Simulation summary

wurtzite gallium nitride (P6_3mc, hexagonal), As_N-N_i pair | DFT-HSE06 (remark: As_N–N_i(+3) has rearranged away from the named sites) | binding energy of the complex ((As_N–N_i)⁺³ from As_N⁺¹ + N_i⁺², positive means attraction) 1.62 eV
CsBa2Cr2F11 (I4/mmm), (103) surface, ending in half a plane of F over 2 F | r2SCAN+U | theoretical E_gap at the surface 1.68 eV
YZrAs2 (R-3m), (10-11) surface, ending in Y over As and, on the other side, ending in As over Zr | DFT-r2SCAN | surface energy γ̄ (mean of top and bottom surfaces) 1.50 J m-2 | average tensile surface stress (τ_11 + τ_22)/2 0.8 N/m
barium gallium oxide (BaGa4O7) (Pmn2_1, orthorhombic), N_O defect, Wyckoff position 4b at (0.23, 0.85, 0.36), most favourable chemical potential limit for the defect | r2SCAN with HSE06 band edges | formation energy E_f of the defect with charge +1 for a Fermi level at the top of the valence band 1.47 eV | formation energy E_f of the defect with charge 0 for a Fermi level at the top of the valence band 2.33 eV | formation energy E_f of the defect with charge -1 for a Fermi level at the top of the valence band 4.38 eV
C12H12Dy2N2O16 (P-1, triclinic), (101) face, a half layer of H termination above O | r2SCAN+rVV10 (remark: 4f levels left out) | height of occupied surface states above the valence-band maximum (VBM) 0.50 eV | tensile surface stress τ averaged over in-plane directions 0.5 N/m
InSbSe (Pm, monoclinic), Cl_Se defect, 1b site (0.08, 0.5, 0.81) | DD-RSH-CAM | trap level E_t − E_v (−1/+1) 1.27 eV | trap depth E_c − E_t (−1/+1) 0.33 eV
HgMgSeS (R3m, rhombohedral) | r2SCAN+rVV10 | Mg–S nearest-neighbor distance 2.49 Å | Hg–S nearest-neighbor distance 2.55 Å | Mg–Se nearest-neighbor distance 2.57 Å
CsCl-type AgYb, (100) face, a half layer of Ag termination above Yb | DFT-r2SCAN | surface energy 1.03 J m-2
α-Cu3V2O8 (P-1), (010) surface, ending in half a plane of Cu over O, from the bulk band edges | DFT-r2SCAN | ionization potential 6.92 eV
orthorhombic-I hafnium oxide, Er_Hf defect | r2SCAN with HSE06 band edges | 300 K emission peak width (FWHM) for capture of a CBM electron by the 0 charge state 0.65 eV
coesite (silica), B_Si defect, Wyckoff position 8f (0.22, 0.41, 0.46), at the chemical potential limit most favorable to the defect | r2SCAN with HSE06 band edges (remark: further charges may be stable) | formation energy for E_F in the middle of the band gap 0.63 eV
V2S3 (P-1), (11-1) surface, ending in 3 S over 4 V | DFT-r2SCAN | surface energy 0.63 J m-2